Calculated properties

4H-SiC, Ga-Mg pair (Ga(Si)–Mg(Si)), 4H polytype, charge -1, spin 1, on the hexagonal site of Si and the quasi-cubic site of Si, about C1 symmetry, nucleus: Si with 4 C at 1.85 to 1.89 Å, 5.02 Å from the atom with the most spin | HSE06 (remark: the ground state is unsure; the isotropic part lacks core polarization) | isotropic ²⁹Si hyperfine coupling a 14.4 MHz | axial ²⁹Si hyperfine coupling b (A∥ = a + 2b) 0.25 MHz